Simulation summary

La(111) on PtSi(011) by r2SCAN+rVV10 (remark: this method failed its lab check) -> interface separation energy 3.05 J m-2, metal–substrate work of adhesion W_a (not exceeding 2σ_metal) 1.70 J m-2, Young contact angle θ_Y 0 degrees